solid Ag2(thd)2(PEt3)2 (molecular solid, P-1, 2 f.u. per primitive cell) was studied in rev-vdW-DF2, where its lowest optical phonon frequency at q = 0 equals 17 cm-1.
Within rev-vdW-DF2, solid Fe(C8H7F3NOS)2(OtBu) (C8H7F3NOS has SMILES Cc1nc(C=C([O-])C(F)(F)F)sc1C) (molecular solid, P-1, 2 f.u. per primitive cell) is found to have a lowest optical phonon frequency at q = 0 of 26 cm-1.
Within rev-vdW-DF2, solid Sn3(Me)6S3 (molecular P43212 phase with a 4-formula-unit primitive cell) is found to have a lowest optical phonon frequency at q = 0 of 12 cm-1.